We ran r2SCAN meta-GGA on AgO (silver oxide) (P42/mmc, tetragonal) and found that its ⟨q_Bader⟩(Ag) is 0.90 e and its ⟨q_Bader⟩(O) is -0.90 e.